Calculated properties

| Formula | Symmetry | Case | Theory | Remark | Result |
|---|---|---|---|---|---|
| HCOO(ads) → CO2(ads) + H(ads) on the Rh(100) surface | - | - | harmonic transition-state theory on optB88-vdW//rev-vdW-DF2 | the same calculation in rev-vdW-DF2 missed its lab check on barriers | log10 of the forward rate constant in s⁻¹ (200 °C) 6.3; log10 of the forward rate constant in s⁻¹ (300 °C) 7.3; log10 of the forward rate constant in s⁻¹ (400 °C) 8.1; log10 of the backward rate constant in s⁻¹ (300 °C, per site at unit coverages) 7.4 |
| Ti2CN | No. 141 | vacancy-assisted lanthanum migration, alloy with ordered site occupancy, diffusing atom at a Ti lattice site, forming a pair with a missing Ti atom | RPBE on r²SCAN geometries | the same calculation in r2SCAN missed its lab check | activation energy of diffusion at a fixed vacancy concentration 3.49 eV |
| TiBr2Cl2 + HCl → TiBrCl3 + HBr (gas-phase protonolysis) | - | - | transition-state theory with Eckart tunneling on r²SCAN-D4//ωB97X-D3(BJ) | the same calculation in ωB97M-V missed its lab check on rates | log10 of the rate constant in cm³ molecule⁻¹ s⁻¹ (100 °C, high-pressure limit) -19.0; log10 of the rate constant in cm³ molecule⁻¹ s⁻¹ (200 °C, high-pressure limit) -17.7; log10 of the rate constant in cm³ molecule⁻¹ s⁻¹ (300 °C, high-pressure limit) -16.8; log10 of the rate constant in cm³ molecule⁻¹ s⁻¹ (400 °C, high-pressure limit) -16.1 |
| the reaction Si3H8* + F* → SiH3SiH2SiH2* + HF* on Ru/Si-terminated CsCl-type RuSi(110) precovered with 12.3 F per nm² | - | 0.97 nm² cell | r²SCAN+rVV10//rev-vdW-DF2 | the same calculation in rev-vdW-DF2 missed its lab check on clean surfaces' barriers; the surface itself rearranges; the layer rearranges into a lower form than its reference; an adsorbed state may be short-lived; it may split as it lands; the layer has a lower arrangement that the search missed; the barrier may be too high, as the path starts above the reactants' lowest state; may include a further rebuilding of the surface | activation barrier from the separately adsorbed reactants 1.00 eV |
| CH3 adsorbed on Ru(10-15) precovered with 2.4 Me-amd per nm² | - | 1.69 nm² cell, Me-amd: N,N'-dimethylacetamidinate | rev-vdW-DF2 | this method missed its lab check on clean surfaces | adsorption energy (negative if bound) -2.08 eV |
| P at the coincidence interface of Rh(111) with two sheets of graphene | - | solute coverage of one atom per 0.81 nm², surface unit cells matched 13:16, relative rotation 13.9°, -1.6% and -1.6% strain on graphene | rev-vdW-DF2 | the same calculation in r2SCAN missed its lab check; an idealized interface, with no sites tried inside the graphene | Rice-Wang change in the work of separation per solute atom (negative if embrittling) (solute on the Rh fracture surface) -0.58 eV |
| MoSi2 | I4/mmm | cleavage through a sheet of Al on Mo sites in the (001) plane, C11b structure, 2.44 Al per nm² or 1 per 4 primitive cells of the plane, neutral cell, cut between atomic planes 1.33 Å apart, with Si outermost on both sides | r²SCAN+rVV10 on r²SCAN geometries | not checked against measurements | change in the rigid work of separation per Al atom (from the pure crystal's) -1.85 eV; peak traction (in rigid separation, estimated at r2SCAN's peak opening) 32.8 GPa; relative change in the peak traction (from the pure crystal's, estimated at r2SCAN's peak opening) -9.8 % |
| the reactant complex of the gas-phase oxidative addition RhH(PF3)3 + N2H4 → RhH(NH2)2(PF3)3 | - | singlet | ωB97X-D3(BJ) | - | entropy at 298 K and 1 bar relative to the separated reactants -166.1 J/(mol K); total Hirshfeld charge on the first reactant's atoms -0.19 e |
| clean InP(110) | - | reaction Mg(C5H5)2(g) → MgC5H5* + C5H5* (dissociative adsorption; MgC5H5 goes to the In atom and C5H5 to the P atom) at two top atoms that face each other across a trough (bare In and bare P), 1.47 nm² cell | transition-state theory on HSE06-D3(BJ)//r²SCAN+rVV10 | r2SCAN+rVV10 missed its lab check on barriers; a lower path may exist | log10 of the rate constant of crossing the barrier in s⁻¹ (from an intermediate, 400 °C) 1.8; log10 of the rate constant of crossing the barrier in s⁻¹ (from an intermediate, 550 °C) 3.6; log10 of the rate constant of crossing the barrier in s⁻¹ (from an intermediate, 700 °C) 4.9 |
| Ga_Ti in a-TiSi | - | site average | r²SCAN | not checked against measurements; a learned potential made the glass; some hops end in hardly any well; only 2 sites gave a value; sites were chosen for an easy hop of the host's atom | barrier to hop into a neighbouring Ti vacancy 0.09 eV |
| otherwise uncovered silicon (001) surface with 2×1 periodicity | - | reaction AsH* → As* + H* (decomposition of an adsorbed fragment; the group's H moves to a surface Si atom that is two bonds from its site) bridging the two atoms of one dimer (Si and Si), periodic surface cell, 2.36 nm² | RPBE//r²SCAN+rVV10 | r2SCAN+rVV10 missed its lab check on barriers; a spin crossing wasn't calculated; the path was followed in a higher electronic state | activation barrier 0.62 eV |
| zirconium disilicide | No. 63 | O_i migration, direction of maximum diffusivity [100], in O2 at 1 bar, extrapolated from infinite dilution, compound phases not considered | r²SCAN + harmonic transition-state theory | not checked against measurements; an unconverged hop may be higher; beyond the dilute limit, so only a formal value | log10 of the permeability in atoms/(m s) (100 °C) 26.6; log10 of the permeability in atoms/(m s) (400 °C) 22.6; log10 of the permeability in atoms/(m s) (800 °C) 20.9 |
| HfO2:Y,V (3.12 and 3.12 cat%, respectively) in the monoclinic P21/c phase | - | zero stress, one Hf30YVO64 special quasirandom structure (SQS) | GGA-PBEsol | not checked against measurements | energy relative to the polar Pca21 phase -54.4 meV per formula unit |
| HfN | Fm-3m | Ga migration by the interstitial mechanism | PBEsol on r²SCAN geometries | not checked against measurements | energy of the true interstitial above the lowest form, where it takes a host atom's site 2.80 eV |
| substitutional carbon (C_O) near the interface in an amorphous Al2O3-on-InGaZnO4 stack, both layers amorphous | - | depth in a-InGaZnO4 = 6.3 Å, relative to interface 2 | TASK | one site in one model; shallow levels aren't counted; includes a wider rearrangement of the stack; a lower state of another sort isn't counted | stable charge with the Fermi level at the VBM of amorphous InGaZnO4 6 e; stable charge with the Fermi level at the CBM of amorphous InGaZnO4 4 e |
| bixbyite yttria | - | iron at the yttrium position (Fe_Y), charge +1, spin 2, on the Y site with 6 O at a mean 2.28 Å, about Ci symmetry | r²SCAN on HSE06 geometries | - | net spin on all the Fe atoms 3.54 electrons; net spin on all the O atoms 0.43 electrons; net spin on all the Y atoms 0.03 electrons |
| H3PO4-assisted hydrolysis of the Si–O bond in the SiO2 cluster model Si(OSiH3)2(OH)-OH in aqueous solution | - | 3 extra explicit H2O, [etchant] = 1 M, associative pathway | ωB97M-V/SMD//B3LYP-D4 | this method missed its lab check | electronic energy of the reactant complex relative to the separated reactants -58.5 kJ/mol; electronic energy of the first transition state relative to the separated reactants (Si-O forms) -12.5 kJ/mol; electronic energy of the intermediate relative to the separated reactants (adduct) -14.1 kJ/mol; electronic energy of the second transition state relative to the separated reactants (Si-O breaks and 2 H transfers) 18.7 kJ/mol; electronic energy of the product complex relative to the separated reactants -45.3 kJ/mol |
| the gas-phase reaction Ru(cyclo[CHCHCHCHN])(EtCp) + SiH(OSiH3)3 → RuH(cyclo[CHCHCHCHN]) + Si(OSiH3)3(cyclo[C(CH2CH3)CHCHCHCH]) | - | second reactant: a molecular model of a hydride; surface modeled: silica | ωB97X-D3(BJ) | - | transition-state entropy at 298 K and 1 bar (relative to the separated reactants, singlet path, step 1 of 2) -210.4 J/(mol K); zero-point contribution to the transition-state enthalpy (relative to the separated reactants, singlet path, step 1 of 2) 3.5 kJ/mol |
| unsaturated bond on a Ge atom bonded to three other Ge atoms, close to the interface of GeO2 on Ge(001) | - | 1.5 Å into the Ge from interface 2, total charge 0, reaction: Ge• + HF → Ge-F + H | HSE | one path at one site in one model; not checked against measurements | reaction energy from separated reactants to separated products 1.83 eV |
| gaseous imidazole | - | - | binary-encounter-Bethe (BEB) theory on G0W0 levels//ωB97X-D3(BJ) | this method missed its lab check | peak total electron-impact ionization cross section 11.0 Å² |
| the aqueous cleavage of the Si-O bond of SiF3-OSi(OH)3 (a cluster model of SiO2) by H3PO4 | - | 2 further explicit waters, etchant at 1 mol/L, associative path | PBE0-D3(BJ)/SMD//B3LYP-D4 | this method missed its lab check; the change with temperature is unreliable; a lower path may exist | log10 of the Eyring rate per bond in s⁻¹ (80 °C, 1 mol/L of etchant) 3.7; log10 of the Eyring rate per bond in s⁻¹ (160 °C, 1 mol/L of etchant) 3.3 |
| aqueous germanium–germanium bond oxidation in the Ge(GeH3)2(OH)–GeH3 cluster model of Ge with peracetic acid as the oxidant | - | extra explicit H2O: 3, etchant: 1 mol/L, mechanism: one-step oxidation | ωB97M-V/SMD//B3LYP-D4 | this method missed its lab check | electronic energy of the transition state relative to the separated reactants (2 Ge-O bonds form, Ge-Ge breaks, O-O breaks and H transfer) 60.6 kJ/mol |
| the product complex of the gas-phase ligand exchange RuO(CH3)2F2 + Al(CH3)3 → RuO(CH3)3F + Al(CH3)2F | - | singlet | r²SCAN-D4//ωB97X-D3(BJ) | not checked against measurements | enthalpy at 298 K relative to the separated reactants -267.1 kJ/mol |
| amorphous In-Ga-Zn-O (In:Ga:Zn = 1:1:4) | - | Zn atom (bonded to 4 O; 1.83 Å from the defect) at an O vacancy (charge +2; the missing O was bonded to 1 In and 3 Zn; nearest metals Zn at 1.8 Å, Zn at 2.0 Å, Zn at 2.2 Å, In at 2.4 Å and Ga at 3.5 Å) | r²SCAN | such values missed their lab check; a learned potential made the glass | quadrupole coupling C_Q of ⁶⁷Zn 17.8 MHz; field-gradient asymmetry η 0.86 |